Computed values

Ba6Os2N6O in R-3, rhombohedral
functional: DFT-r2SCAN
net magnetic moment μ: 0.13 μB/atom

KSmF4 in Pnma, orthorhombic, (001) slab, film thickness 7.7 Å
functional: DFT-PBEsol
net magnetic moment μ: 0.83 μB/atom

CoNiB in Fdd2, orthorhombic, (010) slab, film thickness 4.6 Å
functional: DFT-HSE06
net magnetic moment μ: 0.55 μB/atom

Ti2FeIr in P4/mmm, tetragonal, (110) slab, film thickness 6.3 Å
functional: DFT-PBEsol
net magnetic moment μ: 0.00 μB/atom

PtPd2Ni4 in R3m, rhombohedral
functional: DFT-r2SCAN
net magnetic moment μ: 0.61 μB/atom

U2Ir2Sn in P4/mbm, tetragonal, (100) slab, film thickness 11.4 Å
functional: DFT (LDA)
net magnetic moment μ: 0.53 μB/atom

Ta3WMn2, (101) film, about 12 Å thick ({310} on the underlying cubic axes), with Cr for the outermost Mn
functional: DFT-r2SCAN
net magnetic moment μ: 0.31 μB/atom

SmNi2Si2 in I4/mmm, (100) surface, 4.0 Å film
functional: r2SCAN+SOC
net magnetic moment μ: 1.23 μB/atom